Crystal; Case; Theory; Bader charge of the reacting Cu atom at the transition state [e]; Bader charge of the reacting O atom at the transition state [e]; Bader charge of the reacting Hf atom at the transition state [e]; Bader charge of the reacting Cl atom at the transition state [e]
bare Cu(111) surface; "reaction [C2H3O2]* + HfCp2Cl2 → Cl* + [C2H3O2]Hf(C5H5)2Cl* (HfCp2Cl2 = dichlorobis(cyclopentadienyl)hafnium) at a full inhibitor layer of acetic acid (bound by AcOH → C2H3O2* + ½ H2; 6.7 per nm²), less one molecule per cell,, 1.48 nm² cell"; r2SCAN+rVV10; 0.02; -1.27; 2.30; -0.66